compound & symmetry & theory & result \\
\hline
Ge1 Ru4 V3 & R$\bar{3}$m, #166 & r²SCAN & mean interband ε2 from 800 to 2500 nm 34 \\
Au3 Sr1 Zn1 & I4mm, #107 & r²SCAN & states at the Fermi level 0.38 per eV per atom \\
Ag4 Al3 Mg1 & C2/m, #12 & r²SCAN & resistivity times mean free path along worst axis 24.6 ×10⁻¹⁶ Ω m² \\
Br18 K2 Sn1 Ta6 & R$\bar{3}$, #148 & r2SCAN+rVV10 & electrons per atom (filled shells, K 3p) 6.0; band centre from the valence band top (filled shells, K 3p) -14.33 eV; electrons per atom (filled shells, Sn 5s) 2.0; band centre from the valence band top (filled shells, Sn 5s) -5.69 eV; electrons per atom (filled shells, Sn 5p) 1.4; electrons per atom (filled shells, Ta 5d) 3.8 \\
Mg3ZnIn3 & Cmmm & r²SCAN & states at the Fermi level per eV per atom of its element (Zn 3d) 0.007; states at the Fermi level per eV per atom of its element (In 5s) 0.11; states at the Fermi level per eV per atom of its element (In 5p) 0.47 \\
MgIn11 & P4/mmm & r²SCAN & permittivity at 633 nm (ε1) -42; permittivity at 633 nm (ε2) 16 \\
Au3 Ba2 Sn4 Zn1 & P$\bar{4}$m2, #115 & r²SCAN & mean Bader basin volume (Ba) 27.1 Å³; mean Bader basin volume (Au) 28.4 Å³; mean Bader basin volume (Zn) 19.4 Å³; mean Bader basin volume (Sn) 25.6 Å³ \\
Ni3 P2 & C2/m, #12 & r²SCAN & absorption of a small sphere in water (400 to 700 nm) 20 μm²/μm³; absorption of a small sphere in water (700 to 1350 nm) 5.9 μm²/μm³ \\
Hg2Ta2O7 & Fd-3m & r²SCAN & bulk over shear modulus 2.15; longitudinal sound speed 5.33 km/s; transverse sound speed 2.86 km/s; mean sound speed 3.19 km/s; Debye temperature 403 K; minimum lattice thermal conductivity 1.1 W/(m K) \\
F3 Ir2 O2 & C2/c, #15 & r²SCAN & mean Bader basin volume (Ir) 12.8 Å³; mean Bader basin volume (O) 9.9 Å³; mean Bader basin volume (F) 11.3 Å³ \\
Ag1 Au2 Br6 Na1 & P1, #1 & r2SCAN+rVV10 & energy above hull 71 meV/atom; cohesive energy 2.58 eV/atom; density 5.82 g/cm³; formation energy with spin-orbit coupling -0.486 eV/atom \\
chalcostibite CuSbS2 & Pnma & GW (G0W0@r2SCAN) & quasiparticle weight at valence top 0.70; quasiparticle weight at conduction bottom 0.78 \\